Calculated properties

HSE06 predicts that Hf5ZrSe3 (R3) has a formation energy per atom of -0.90 eV/atom.
BEEF-vdW predicts that Ga<sub>6</sub>TeSe<sub>2</sub>S<sub>3</sub> (P3m1) (+0.5% uniaxial strain along [1-100]) (remark: doubtful: the cells may differ in a second way, such as a distortion that only some of them made, so their differences needn't come from the stated change) has a strain energy E<sub>s</sub> of -0.070 meV per atom.
PBEsol predicts that CrMnPt<sub>4</sub>Al<sub>2</sub> (P4/mmm) (remark: not the ground state) has a longitudinal acoustic velocity (polycrystalline average) of 4.746 km s⁻¹, a polycrystalline transverse sound velocity of 2.408 km s⁻¹ and a Debye temperature derived from elastic moduli of 332.0 K.
SevenNet-l3i5 (machine-learned potential) gives YScAl<sub>4</sub> (Pmma) a lowest optical phonon frequency at Γ (imaginary shown as negative) of 109.2 cm^-1.